{"compound": "amorphous Al2O3 between Ru(0001) electrodes", "system": "Ru atom (bonded to 12 Ru at 2.61 to 2.73 Å; 4.2 Å into the electrode from the electrode's outer plane) in a stack", "method": "LAK ΔSCF on r²SCAN geometries", "remark": "atoms' shifts narrowly missed their lab check; one small model of the interface; the stack has a lower, rebuilt form", "Ru 3d XPS binding energy difference (solid vs. Fermi level minus gas-phase RuO4 vs. vacuum level) [eV]": -15.24, "shift in Ru 3d binding energy from its average over the electrode's interior ruthenium atoms [eV]": 0.00}